| formula | symmetry | case | theory | conduction-band effective mass [mₑ] | experiment |
|---|---|---|---|---|---|
| Cu3AgTiTe4 | No. 23 | - | GGA-PBEsol | 0.80 | - |
| InS | Pnnm | +3% shear strain between [010] and [001] | BLYP | 0.34 | unstrained InS (orthorhombic, Pnnm): electron mass 0.4 m_e |